Simulation summary

HISS gives C on O's site near the interface of amorphous HfO2 on amorphous In2O3 (2.3 Å into the amorphous In2O3 from interface 1) (remark: one site in one model; shallow levels aren't counted; includes a wider rearrangement of the stack; a lower state of another sort isn't counted) a stable charge state across the a-In₂O₃ band gap of 6 e.